DFT results

According to GFN1-xTB (tight binding), GeSi₆C₇ in R3m (on the lattice of SnSi6C7) has a computed band gap Eg of 2.23 eV. According to PBEsol, Zr₄YO₉ in P1 (at 5 GPa) has an average volume per atom of 11.7 Å^3/atom. According to r2SCAN, B19 IrMo in Pmma (-3% uniaxial strain along [001], other dimensions held) has a density of states N(E) averaged over approximately EF ± 0.2 eV of 0.615 states/eV per atom, a Fermi velocity averaged over the Fermi surface of 6.271 10⁵ m/s and a σ_uniaxial (tensile > 0) of -19.91 GPa. According to PBEsol, TlPtHfLi in F4̄3m has an electron effective mass of 1.23 mₑ. At the PBEsol level, GaVO4 in I-4 shows a formation energy of -2.19 eV per atom. According to r²SCAN+D3(BJ), lithium tellurite (Li₂TeO₃) in P321 (remark: without LO-TO splitting) has a highest optical phonon frequency at Γ of 765 cm-1. At the BEEF-vdW level, Mg4Ag5PdSn2 in Cm shows a density of states N(E) averaged over approximately EF ± 0.4 eV of 0.237 states/eV per atom. At the PBEsol level, Pb2Zn2Se3Te in R3m shows a directionally averaged hole effective mass (harmonic mean) of 0.524 mₑ. According to PET-MAD-S 1.6 (machine-learned potential), MgAg2SiSe4 in Pmn21 has a G_VRH of 13.69 GPa, a VRH Young's modulus of 37.43 GPa, a Voigt-Reuss-Hill Poisson ratio ν_VRH of 0.367, a longitudinal acoustic velocity (polycrystalline average) of 3.669 km s⁻¹, a vt (polycrystal) of 1.681 km s⁻¹ and an elastic Debye temperature θD of 192.8 K. According to RPA@r²SCAN, GeP in P-6m2 (remark: doubtful: it includes the strain energy of another functional's geometry) has a formation energy of 0.38 eV per atom. Measurements on GeP (C2/m) find a formation enthalpy of -21 kJ/mol (298.15 K). According to PET-OMat-S (machine-learned potential), InCu₂Ag₃ in P6̄m2 has an average volume per atom of 17.0 Å^3/atom. According to PBEsol, 6H-SiC in P63mc (+0.5% biaxial strain in the (10-10) plane) has a static dielectric constant of 10.6. Measurements on unstrained SiC (6H, P63mc) find a static permittivity of 9.7 (298 K). At the HISS level, TiNiAl2 in Cmcm (on the lattice of ScNiAl2) shows a density of states N(E) averaged over approximately EF ± 0.2 eV of 0.466 states/eV per atom. According to r2SCAN, AgAuRhY in Pmmm has a density of states N(E) averaged over approximately EF ± 0.2 eV of 0.116 states/eV per atom, a direction-averaged Drude plasma frequency of 3.436 eV and a ρ × λ (directional average) of 37.16 10⁻¹⁶ Ω m². At the PBEsol level, Sn₈Si₇C in R3m (remark: without LO-TO splitting) shows a highest optical phonon frequency at Γ of 537 cm-1. At the SevenNet-l3i5 (machine-learned potential) level, Li₅H₄F in R3̄m shows an average volume per atom of 8.2 Å^3/atom.